First-principles data

formula; space group; case; functional; remark; result
Pt(111) + 0.9 F nm⁻² (terrace); -; etch step *PtF3 + *F → PtF4(g) (the Pt is an adatom, and takes F from the terrace), 1.07 nm^2 surface supercell; rev-vdW-DF2//r2SCAN+rVV10; "not checked against measurements; its electronic state is in doubt"; reaction energy to the adsorbed products, before desorption -0.06 eV
formation of [WO2Cl2(OH)2]²⁻ from [WO2Cl(OH)3]²⁻, Cl⁻ and H⁺ in aqueous solution with release of H2O; -; -; DLPNO-CCSD(T)/CBS//B3LYP-D4 plus ωB97M-V/SMD solvation with no outer waters and a literature proton hydration energy; not checked against measurements, and ωB97M-V/SMD's mean absolute error on binding constants is 8.1 log units; log_10 K (25 °C) 12.8
Co(CO) adsorbed on Si-terminated CoSi2(111) precovered with 8.1 O per nm²; -; 1.12 nm² cell; rev-vdW-DF2; "the surface itself rearranges; the layer rearranges into a lower form than its reference; an adsorbed state may be short-lived; the layer has a lower arrangement that the search missed; the search may have missed a lower arrangement of the layer; may include a further rebuilding of the surface"; "net Bader charge of the adsorbate -0.31 e; change in work function due to adsorption 0.06 eV; wavenumber of the stiffest harmonic adsorbate mode 2021 cm⁻¹"
atomic H adsorbed on Mo(110) precovered with 11.4 H per nm²; -; 1.75 nm² cell; r2SCAN+rVV10//rev-vdW-DF2; "the same calculation in rev-vdW-DF2 missed its lab check on clean surfaces; the clean surface's cell may differ in width"; weakening of adsorption relative to the clean surface (positive if weaker) -0.02 eV
wurtzite gallium nitride; P6_3mc; Sc-vacancy pair (ScGa–VN), total magnetization (μB): 0 for q = +3, 1 for q = +2, metastable minimum for q = +2; HSE06; "the pair isn't bound at some charges; such energies were too low in their lab check"; "vertical optical emission energy, conduction band to defect, charge +3 before capture 1.69 eV; vertical photoionization energy for hole emission from charge state +3 1.52 eV"
decomposition of adsorbed Rh(CH2CHCH)(CO)2 to adsorbed Rh(CO)2 and adsorbed CH2CHCH on Al/Rh-terminated RhAl(110); -; -; r2SCAN+rVV10//rev-vdW-DF2; this method puts whole depositions too far uphill; reaction energy for separately adsorbed reactants and products 0.11 eV
clean Cu(111) surface versus an a-SiO2 surface with 4.1 OH groups per nm²; -; "initial uptake of tetraisopropoxohafnium after the inhibitor bis(dimethylamino)dimethylsilane (100 Pa; a full layer wherever it stays), p_precursor = 10 Pa"; transition-state theory on optB88-vdW//r2SCAN+rVV10 (no better than guessing on published processes); "r2SCAN+rVV10 missed its lab check on sticking probabilities; first steps on ideal surfaces, not a film's selectivity; one patch of a glass that a learned potential made; the limits are for a further step that takes 1 s or no time; the slab has a lower form; this approach missed its lab check on selectivity; uptake on Cu(111) may be too high; uptake on SiO2 may be too high"; "lower limit of log10 of the uptake-rate ratio Cu(111)/SiO2 at 250 °C 3.0; lower limit of log10 of the uptake-rate ratio Cu(111)/SiO2 at 350 °C 2.6; upper limit of the log10 uptake-rate ratio Cu(111)/SiO2 at 250 °C 4.0; upper limit of the log10 uptake-rate ratio Cu(111)/SiO2 at 350 °C 4.7"
neutral Mg atom interacting with a neutral Cr atom in vacuum; -; spin treatment: unrestricted, state: lowest found; scalar-relativistic MP2; unlike r2SCAN's; "difference between the numbers of majority- and minority-spin electrons at 1.1 Å 2; difference between the numbers of majority- and minority-spin electrons at 1.3 Å 6; difference between the numbers of majority- and minority-spin electrons at 1.4 Å 6; difference between the numbers of majority- and minority-spin electrons at 1.5 Å 6"